Computed values

Crystal & Symmetry & System & Functional & Result \\
\hline
HfN & No. 225 & Nb diffusion via vacancies, on Hf's site, paired with a vacancy of Hf & r²SCAN & Q$_{B}$(Nb, TS) from Bader charge analysis 1.49 e; Nb magnetic moment at the saddle point 0 Bohr magnetons; relaxation volume at the saddle point 2.8 Å³; minimum Nb-N distance at the transition state 1.98 Å \\
baddeleyite (ZrO$_{2}$) & - & Nb–Mg defect pair (Nb$_{Zr}$–Mg$_{Zr}$), charge -1, atom: Nb with 7 O at 1.85 to 2.34 Å, part of the defect & r²SCAN & ground-state Bader charge of Nb 2.80 e \\
Ti$_{3}$SiC$_{2}$ & No. 194 & Nb hopping between interstitial positions & r²SCAN & net atomic charge of Nb from Bader analysis, lowest-energy state 1.41 e; Nb magnetic moment in the lowest-energy configuration 0.02 Bohr magnetons; ground-state relaxation volume 16.5 Å³; nearest niobium-carbon separation in the lowest-energy state 2.15 Å; nearest niobium-silicon separation in the lowest-energy state 2.71 Å \\
Nb/GaSe monolayer with one upper-face Se monovacancy (one Nb atom, no substrate) & - & where it lands from below & r2SCAN+rVV10 & q$_{Bader}$(Nb) 0.81 e; Hirshfeld-partitioned spin magnetization on Nb 3.18 Bohr magnetons; net magnetic moment (spin) 5 Bohr magnetons; nearest-neighbor Nb–Se distance 2.58 Å; nearest-neighbor Nb–Ga distance 2.84 Å \\